Computed values

With r2SCAN meta-GGA, we obtain for PtIrMo in Imm2 a σ_abs/V for a small spherical nanoparticle in water at λ = 400–700 nm of 6.5 μm²/μm³ and a σ_abs/V for a small spherical nanoparticle in water at λ = 700–1350 nm of 2.7 μm²/μm³.